Simulation summary

compound & space group & system & functional & calculated band-gap energy [eV] \\
\hline
CH3Cl3Sn & Pnma, no. 62 & at 2 GPa & HSE06+D3(BJ) & 5.00 \\